Calculated properties

PBEsol predicts that Ag8Sb (space group I4/mmm) has a density of states within about 0.2 eV of the Fermi level of 0.277 states/eV per atom, a shear modulus (Hill average) of 26.48 GPa, a Young's modulus (Hill average) of 73.53 GPa, an elastic constant C11 of 160.6 GPa, an elastic constant C12 of 71.06 GPa and an elastic constant C13 of 98.37 GPa. HISS predicts that the (10-10) surface plane of HfZr2 (space group P6/mmm) (film thickness 8.6 Å) has a calculated band gap of 0.00 eV. Experimentally, bulk HfZr2 (phase not stated) has a band gap of 0 eV (a metal, no gap). r2SCAN-L gives Ta2NbWRu2 (space group Cmmm) a calculated band gap of 0.00 eV. HSE06 predicts that a (010) thin film of CaInBr3 (≈14-Å-thick layer) has an ionization energy of 6.05 eV. MACE-MPA-0 (machine-learned potential) predicts that La3Au2As4 (space group C2/m) has a lowest optical phonon at the zone centre (negative if imaginary) of 27.89 cm⁻¹. LDA predicts that CaNi4AsP2 (space group P4/mmm) has a density of states within about 0.4 eV of the Fermi level of 0.648 states/eV per atom. PET-OMAD-S (machine-learned potential) predicts that CsIBr (space group Cm) has a bulk modulus of 9 GPa. r2SCAN+rVV10 gives neutral V_Sr (site 2 of 2) in Sr4HfCoO8 (space group Cmmm) (28-atom host supercell) a net spin moment of the cell of 4 μB and a largest spin moment on one atom of 1.339 μB. PBEsol predicts that K3RbNa2Ir2Br12 (space group Cm) (remark: doubtful) has a mean electron mass of 0.90 m_e. rev-vdW-DF2 gives BaSrPt2Al3 (space group Cm) (remark: doubtful: it includes the strain energy of another functional's geometry) an energy of formation of -0.79 eV/atom. PBEsol gives Sb_Se (site 1 of 8) in a sheet of Hf3Ti2Se8Te2 (1 out of 16) (remark: doubtful) a work function of 5.17 eV. r2SCAN+D3(BJ) gives a 2D form of LiAlP2S6 (space group C2/c) (2-layer slab) a cleavage energy of 0.28 J/m2.